Calculated properties

splitting of adsorbed Ta(CH3)2(NH2)Cl2 into adsorbed Ta(CH3)2(NH)Cl2 and one hydrogen adatom on the nitrogen-terminated (10-11) plane of epsilon-phase TaN | rev-vdW-DF2 (remark: this method puts whole depositions too far uphill; a bond is so stretched that an adsorbate may be little more than its pieces) | ΔrE for separately adsorbed species -0.83 eV
Ti(N(CH3)2)2Cl2 adsorbed on Si-terminated C54-TiSi2(111) precovered with 7.3 CH3 per nm², 1.36 nm² cell | RPBE//rev-vdW-DF2 (remark: the same calculation in rev-vdW-DF2 missed its lab check on clean surfaces; the surface itself rearranges; the layer rearranges into a lower form than its reference; an adsorbed state may be short-lived; the layer has a lower arrangement that the search missed; may include a further rebuilding of the surface; it binds differently on the clean surface) | weakening of adsorption relative to the clean surface (positive if weaker) 0.16 eV
CH3CHI adsorbed on the Ru(0001) surface at an ethylbenzene precoverage of 1.3 nm⁻², 1.59 nm² cell, PhEt: ethylbenzene | rev-vdW-DF2 (remark: this method missed its lab check on clean surfaces; an adsorbed state may be short-lived; the clean surface's cell may differ in width) | weakening of adsorption relative to the clean surface (positive if weaker) 0.08 eV
beta-Si3N4 [P63/m], Mg substitutional on Si complexed with antisite Si on the N sublattice (Mg_Si–Si_N), on the N site with 3 Si neighbours at a mean 1.74 Å, net spin 0 μB at charge -1 and 1 μB at charge -2, in a metastable form at charge -1 | HISS (remark: such barriers missed their lab check, and real ones can be far lower) | Marcus activation energy for electron capture by the defect in charge state -1 0.14 eV | Eb (Marcus), hole capture, q = -2 1.48 eV
an O vacancy near the interface of Al2SiO5 on GaN(0001), 0.8 Å into the amorphous Al2SiO5 from interface 1, the Ga face, (0001), of GaN against Al2SiO5, total charge +2, reaction: H in the O vacancy + H on a nearby anion → the vacancy + H2 | r2SCAN + transition-state theory with a kT/h prefactor (remark: one path at one site in one model; the reactants have a lower arrangement; not checked against measurements) | decadic logarithm of the forward rate constant in 1/s, corrected for zero-point energy, at 125 °C -1.3 | decadic logarithm of the forward rate constant in 1/s, corrected for zero-point energy, at 400 °C 4.7
NaCl-type GaN with 6.25% Zn and 2.08% W substitution on the cation sublattice, stress-free, one quasi-random Ga44Zn3WN48 cell | r2SCAN+rVV10 | average Bader charge per Ga atom 1.76 e | average Bader charge per Zn atom 1.22 e | average Bader charge per W atom 2.62 e | average Bader charge per N atom -1.74 e
In-Ga-Zn oxide (amorphous, 1:3:6 metal atomic ratio), Zn atom (with a share of the trapped electrons; neighbours O at 1.95, 2.15 and 2.17 Å; nearest metal Zn at 2.40 Å; 1.77 Å from the defect) at an O vacancy holding one H (charge -1; as H on metal; the missing O was bonded to 4 Zn; nearest metals Zn at 1.6 Å, Zn at 1.8 Å, Zn at 1.8 Å, Zn at 2.3 Å and Zn at 3.1 Å) | r2SCAN meta-GGA (remark: not checked against measurements; a learned potential made the glass; metals trap two of the electrons, and in HSE06 such forms are almost never as stable as charge +1; without the cell's charged background, about 0.2 eV higher per unit of positive charge; with the core hole its sign may differ) | initial-state Zn 1s core-level shift (CLS) from the mean Zn binding energy in the defect-free film 0.86 eV | initial-state ΔBE(Zn 1s) vs. the same atom without the defect 0.41 eV
BAs (F-43m) with Ge on 6.25% of the B sites (2.3×10²¹ cm⁻³), periodic array of neutral dopants, at the undoped r2SCAN lattice, no spin-orbit coupling | TASK on r2SCAN geometries (remark: the same calculation in HSE06 missed its lab check) | calculated change in the gap between the host-like VBM and CBM on doping -0.176 eV
amorphous organosilicate dielectric (SiCOH) with a CH2 bridge fraction of 0.25 (model composition Si32C16O48H32), one H2 molecule, at one cell's bottleneck, in a ring of 8 Si, 2 C and 6 O atoms, centred 2.17 Å from the nearest atom of the undisturbed glass, closest contact H to H 2.06 Å | r2SCAN on r2SCAN+rVV10 geometries (remark: not checked against measurements; the glass is a bond-switching model) | percolation barrier for permeation through the glass, measured from the free gas 0.40 eV | Ea for diffusion (highest transition state on the easiest route through the glass vs. the most stable site) 0.46 eV
GaN(0001) with 75% OH and 25% H2O on the top-layer Ga sites, C atom (in C6H8N, which has no bond to the surface; bonded to 2 C and N) of reacted aniline (turned into C6H8N (with H from the slab, with no bond to the surface)), coverage 0.95 per nm² | r2SCAN ΔSCF on r2SCAN+rVV10 geometries (remark: its lab check passed, but had no case like this; the slab has an unscreened polarization field; the surface is metastable, as it has a lower form; the slab's own field lowers the top's lines by roughly 0.2 eV against the substrate's; other products may be lower) | binding energy Eb of the carbon 1s level with respect to the vacuum level of the surface without adsorbates (calibrated to one measured line) 291.25 eV
monoclinic HfO2, Ba substitutional on Hf complexed with a S substitutional on O (Ba_Hf–S_O), in its lowest form at each charge | HSE06 hybrid DFT (remark: not checked against measurements) | charge-state -2 relaxation volume, Fermi level pinned to the valence band edge 22.8 Å^3 | relaxation volume ΔV_rel of the -2 charge state, Fermi energy at the conduction band edge 22.6 Å^3 | dE_f/dε_∥ ((001) biaxial strain, tension positive, charge state -2, EF = E_VBM) -682 meV/% | linear coefficient of E_f(ε) for uniaxial stress in the [100] direction, ε > 0 in tension, charge state -2, εF at the VBM -191 meV/%
amorphous ternary oxide containing gallium and zinc in a mole ratio of 1 to 2, Zn atom (with a share of the trapped electrons; neighbours O at 1.90 and 2.13 Å; nearest metal Zn at 2.38 Å; 1.71 Å from the defect) at an O vacancy with one H 4.0 Å away (charge -1; as H on metal; the missing O was bonded to 1 Ga and 2 Zn; the metals nearest to the vacant site are Zn at 1.4 Å, Zn at 1.7 Å, Ga at 2.1 Å, Ga at 3.1 Å and Zn at 3.2 Å) | LAK ΔSCF on r2SCAN geometries (remark: not checked against measurements; a learned potential made the glass; metals trap two of the electrons, and in HSE06 such forms are almost never as stable as charge +1; without the cell's charged background, about 0.2 eV higher per unit of positive charge) | XPS chemical shift ΔEb of the Zn 2p level relative to its mean in the defect-free film 0.02 eV
alpha-quartz SiO2 [P3221], C substitutional on O complexed with Li at an interstitial site (C_O–Li_i), net spin 1 μB at charge +2 and 2 μB at charge +1, in a metastable form at charge +2 | r2SCAN meta-GGA (remark: one charge is never the lowest (negative U); it has rearranged away from the named sites; the pair isn't bound at some charges; such energies were too low in their lab check) | vertical luminescence energy for conduction-band electron capture, initial defect charge +2 5.63 eV | vertical valence-band-to-defect transition energy, initial charge +2 0.98 eV
InN:S (P6₃mc) with [S] = 4.5×10²⁰ cm⁻³ (1.39% of N sites), periodic array of neutral dopants, at the undoped r2SCAN lattice, no spin-orbit coupling | LAK on r2SCAN geometries (remark: not checked against measurements) | calculated host Eg without dopants 0.345 eV
2H-AlN, Ga substitutional on Al complexed with a N monovacancy (Ga_Al–V_N), charge -2, spin 1/2, about Cs symmetry, nucleus: Al with 4 N at 1.86 to 1.90 Å, 5.25 Å from the atom with the most spin, mean of 2 alike | DD-PBE0 on HSE06 geometries (remark: the isotropic part lacks core polarization) | isotropic hyperfine parameter a for ²⁷Al 26.6 MHz | ²⁷Al dipolar hyperfine coupling b (A∥ = a_iso + 2b) 1.62 MHz
metathesis reaction SiF4 + TiCl4 → SiClF3 + TiCl3F in the gas phase | CCSD(T)//ωB97X-D3(BJ) (remark: not checked against measurements) | ΔH_rxn at 298 K 44.5 kJ mol⁻¹
Si(100)-(2×1), with one F on each dimer atom, one impact of a neutral 15 eV Ar atom, incident along the normal, aimed at a point 0.1 Å from the middle of the widest gap between the top atoms, on a line that passes 1.89 Å from Si 1.2 Å below the top and 0.15 Å from Si 2.5 Å below the top, slab at 0 K, depths below the host's highest atom, negative above it | r2SCAN molecular dynamics (remark: one trajectory, not a mean) | change in potential energy ΔU at t = 518.6 fs 8.28 eV
alpha-Al2O3 [R-3c], Ir substitutional on Al (Ir_Al), charge -1, spin 1/2, about C1 symmetry, nucleus: O with 3 Al at 1.78 to 1.93 Å and 1 Ir at 2.27 Å, 2.27 Å from the atom with the most spin | DD-PBE0 on HSE06 geometries | ¹⁷O Fermi contact term -110 MHz | anisotropic ¹⁷O hyperfine coupling constant b (A∥ = a + 2b) -19.7 MHz | ¹⁷O NQCC 2.29 MHz | site spin magnetisation (Voronoi-cell integration) 0.122 electrons
IrH(CO)4 on Ir(111) with 7.4 preadsorbed O atoms per nm², 1.61 nm² cell | rev-vdW-DF2 (remark: this method missed its lab check on clean surfaces; an adsorbed state may be short-lived) | adsorption energy E_ads (negative = bound) -1.89 eV
aqueous-phase OH⁻ attack cleaving the Ti–N linkage of the TiF3-NHTi(OH)3 cluster representing an oxidized titanium nitride surface, 3 further explicit waters, etchant at 1 mol/L, hydrolysis | r2SCAN-D4/SMD//B3LYP-D4 (remark: this method missed its lab check; the change with temperature is unreliable; rough, as its top isn't a saddle; the metal has fewer neighbors than in many solids, so may react far more easily than its film; the metal may hold too few waters; ωB97M-V's barriers on metals are below measured ones; forms with a further bridge, which can be much lower, were left out) | lg(k/s⁻¹) per bond from Eyring theory at 80 °C and c(etchant) = 1 mol/L 9.4
amorphous In-Zn oxide (In:Zn = 1:2), Zn atom (neighbours O at 1.89, 1.92, 1.99 and 2.03 Å; nearest metal Zn at 2.68 Å; 2.38 Å from the defect) at interstitial H (charge +1; as a hydroxyl; nearest metals Zn at 2.4 Å, Zn at 2.4 Å, Zn at 2.5 Å, Zn at 2.6 Å and In at 2.6 Å) | HSE06 on r2SCAN geometries (remark: such values missed their lab check; a learned potential made the glass) | C_Q(⁶⁷Zn) -22.7 MHz | quadrupolar asymmetry parameter ηQ 0.74
diamond (C), Nb on a lattice site (Nb_C), charge -1, spin 1, about Td symmetry, nucleus: C with 4 C at 1.53 to 1.55 Å, 4.38 Å from the atom with the most spin, mean of 12 alike | r2SCAN on HSE06 geometries | site spin magnetisation (Voronoi-cell integration) 0.001 electrons
near-interface Zn_Al in an a-Al2O3/a-InGa3Zn2O8 stack, 1.3 Å into the amorphous Al2O3 from interface 2, at a site bonded to 4 O | HSE06 hybrid DFT (remark: one site in one model) | total spin magnetisation in charge state -1 0.00 Bohr magnetons | shortest bond distance from the Zn atom, to a neighbouring O, charge state -1 1.873 Å | IAO charge of the Zn atom, charge state -1 1.54 e
uncovered (111) face of palladium, surface Pd atom (bonded to 9 Pd, and to 2 C of the adsorbate; 0.2 Å above the adsorbate-free surface's top heavy atom) beside intact adsorbed hexafluoroacetylacetone (enol), coverage 0.95 per nm² | PBEsol ΔSCF on r2SCAN+rVV10 geometries (remark: its lab check passed, but had no case like this) | Pd 3d5/2 core-level binding energy relative to EF (calibrated against one experimental peak) 335.81 eV | Pd 3d5/2 core-level shift with respect to the substrate line 0.72 eV
amorphous Si2N2O with 1.7 NH2, 3.4 OH and 3.4 NH per nm², surface N atom (bonded to 2 Si; 3.6 Å below the adsorbate-free surface's top heavy atom) beside reacted RuO4 (turned into H2NO4Ru (with NH2 from the slab, on Si)), coverage 0.85 per nm² | r2SCAN+rVV10 (remark: one small patch, and a learned potential made the glass; the surface is metastable, as it has a lower form; other products may be lower) | shortest N–Si bond 1.73 Å | N-Si bond length (max) 1.74 Å
missing nitrogen atom with 2 added hydrogen atoms near the interface of Si3N4 with the polar faces of GaN, 5.1 Å into the amorphous Si3N4 from interface 1, the Ga face, (0001), of GaN against Si3N4 | HISS (remark: one site in one model; includes a wider rearrangement of the stack; its rebonding leaves an atom further out short of a bond; the passivant doesn't stay bonded at the defect; not checked against measurements) | −ΔE for the capture of 2 free H atoms, with q = +3 before and after capture 7.00 eV | binding energy of 2 H atoms with respect to free atoms, positive for bound, Fermi level at the GaN valence-band edge 7.00 eV
gas-phase dissociation MnCp(CO)(CNMe)⁺ → MnCp(CO)⁺ + CNMe, CNMe: methyl isocyanide | ωB97M-V//ωB97X-D3(BJ) (remark: not checked against measurements; a ground state's spin is unsure) | ΔE of dissociation at 0 K 1.57 eV
NbAs [I41md], free-standing (112) nanofilm (thickness 0.68 nm), 6 atomic layers, unlike faces with the top one Nb-terminated, with 3.2 Cl atoms/nm² adsorbed in an ordered layer on the top face, 300 K, current along [11-1] | PBEsol on rescaled r2SCAN geometries (remark: not checked against measurements; functionals differ widely on its moments) | conductance per unit width in the ballistic limit (Fermi energy shifted by -0.2 eV) 1.46 G₀/nm | conductance per unit width in the ballistic limit (Fermi energy shifted by -0.1 eV) 2.73 G₀/nm | conductance per unit width in the ballistic limit (Fermi energy shifted by +0.1 eV) 2.30 G₀/nm | conductance per unit width in the ballistic limit (Fermi energy shifted by +0.2 eV) 2.00 G₀/nm
zinc-blende CdTe [F-43m], Os substitutional on Cd (Os_Cd), net spin 1 μB at charge +1 and 2 μB at charge 0 | HSE06 hybrid DFT (remark: the spin is unsure; such energies were too low in their lab check) | vertical luminescence energy for conduction-band electron capture, initial defect charge +1 0.37 eV | optical ionization energy (vertical) for electron detrapping from charge 0 0.88 eV | Eem for hole capture at q = 0 (vertical, if radiative) 0.63 eV | vertical valence-band-to-defect transition energy, initial charge +1 1.15 eV
P vacancy with added H near the interface of Al2O3 on In-terminated InP(001), 2.0 Å into the InP from interface 1, the upper cation-terminated (001) face of InP against Al2O3 | HSE06 hybrid DFT (remark: one site in one model; its depth differs with its charge; this method missed its lab check) | Fermi-contact term A_iso for In-115, atom of highest spin density, q = -1 3524.8 MHz
amorphous InGaZnO4 with 6.9 OH/nm², band of the Ga-O stretch of OH bonded to Ga (the higher in wavenumber of 2 such; one mode per cell) at the reacting site before the step O-H* + HfCl4 → O-HfCl3* + HCl, 1.2 nm² cell | rev-vdW-DF2 (remark: not checked against measurements; one small patch, and a learned potential made the glass) | IR band intensity per simulation cell (electric field along the surface normal) 22 km/mol
Nb [Im-3m], Cr migration by the interstitial mechanism | RPBE on r2SCAN geometries (remark: not checked against measurements) | solution energy at the highest saddle point, relative to bulk Cr 3.12 eV